DFT results

| formula | space group | functional | remark | result |
|---|---|---|---|---|
| Al2AsSb | P3m1, no. 156 | PBE+D3(BJ) | - | bulk elastic modulus 61 GPa |
| FeMn7C2 | P4/mmm | r2SCAN | - | DOS at the Fermi level 0.817 states/eV per atom; spin polarization near the Fermi level 42.28 %; largest on-site spin moment 3.294 μ_B |
| Hf2In2O7 | C2/m, no. 12 | SevenNet-l3i5 (machine-learned potential) | - | atomic volume 15.6 A^3/atom |
| Nb3Sb | Pm-3n, no. 223 | PBE | doubtful | electronic density of states near the Fermi level (within about 0.2 eV) 0.493 states/eV per atom |